Calculated properties

[AM05] tetragonal W3Ta2Ti in P4/mmm, #123 (remark: doubtful: it includes the strain energy of another functional's geometry): E_f = -0.03 eV atom⁻¹
[HSE06+D3] trigonal InSiS3 in P-31m, #162: calculated minimum direct band gap = 2.999 eV
[DFT (PBEsol)] NaBiHf2O6 in R3, +3% uniaxial strain along [11-20], other dimensions held: applied uniaxial stress (σ > 0 for tension) = 6.559 GPa
[DFT (r2SCAN)] tetragonal Al2Nb2Zr in P4/mbm, #127: average volume per atom = 18.1 Å3/atom
[PET-OMat-S (machine-learned potential)] tetragonal NbAsP in P4/nmm, #129 (remark: without LO-TO splitting): highest-frequency Γ mode without LO–TO splitting = 353 cm-1
[HISS] monoclinic ZnHg3S3Te in Pm, #6: average volume per atom = 26.0 Å3/atom
[DFT (LDA)] Ti5Al2 in C2/m: E_f = -0.28 eV atom⁻¹
[DFT (PBEsol)] monoclinic TlK2CsCl4 in P2/m, #10, +0.8% equibiaxial strain in (001): calculated bandgap energy = 3.96 eV
[DFT (LDA)] hexagonal Nb2Si in P6_3/mmc, #194, at the lattice parameters of Hf2Si: electronic density of states near the Fermi level (within about 0.2 eV) = 0.915 states/eV per atom
[DSH] hexagonal Al2ScN3 in P-6m2, #187: calculated minimum direct band gap = 4.051 eV
[optB88-vdW] cubic Re4ZrHf in F-43m, #216: E_f = -0.35 eV atom⁻¹
[r2SCAN+D4+SOC] Te2SbAsI2 in Pm: average volume per atom = 35.6 Å3/atom
[HSE03] tetragonal AgTaHf in P4/nmm, #129: electronic density of states near the Fermi level (within about 0.2 eV) = 0.687 states/eV per atom
[PET-OMAD-S (machine-learned potential)] tetragonal NbTi3C2N2 in P4mm, #99: G_VRH = 165.8 GPa, VRH Young's modulus = 410.3 GPa, elastic modulus C11 = 478.2 GPa, elastic modulus C12 = 195.2 GPa, elastic modulus C13 = 109.2 GPa, elastic modulus C33 = 562.2 GPa
[r2SCAN+D3(BJ)] Hf2SnSSe5 in P3m1: E_f = -1.23 eV atom⁻¹
[MACE-MPA-0 (machine-learned potential)] rhombohedral PbTiScNaO6 in R3, #146: G_VRH = 56.91 GPa, VRH Young's modulus = 148.6 GPa, elastic modulus C11 = 223.9 GPa, elastic modulus C12 = 103.1 GPa, elastic modulus C13 = 76.61 GPa, elastic modulus C33 = 192.2 GPa